| Crystal | Space group | Case | Theory | RPBE energy relative to the lower-energy structure reported for its trial [meV/atom] |
|---|---|---|---|---|
| TbAuSn | P63mc | compare: structure | RPBE against the same structure | 40 |
| CaBe2N2 | No. 164 | compare: structure | RPBE against the same structure | 104 |
| Rb2LiAlF6 | No. 225 | compare: structure | RPBE against the same structure | 32 |
| GdPtSn | No. 216 | compare: structure | RPBE against the same structure | 73 |